monoclinic ZrO2 [P2_1/c, no. 14], niobium-hydrogen pair (Nb_{Zr}–H_{i}), q = -1, point group C1 | r2SCAN | bond length r(H–Nb) in the defect centre 1.778 Å | net μ_spin 1 μB